First-principles data

Within DFT-r2SCAN, the (0001) face of rhombohedral ScInO3 in R-3, rhombohedral (9.6 Å film) is found to have a VBM depth below vacuum of 6.54 eV.